Simulation summary

Formula & Symmetry & Functional & Lattice constant a [Å] & Lattice constant c [Å] & Density [g/cm³] & Mean distance to the nearest neighbour [Å] & Shortest distance between two atoms [Å] \\
\hline
LaAu2In & P63/mmc & DFT-r2SCAN & 4.850 & 9.371 & 11.27 & 2.988 & 2.927 \\